Calculated properties

According to r2SCAN meta-GGA, YB3C in Cmmm has a formation energy per atom of -0.37 eV per atom.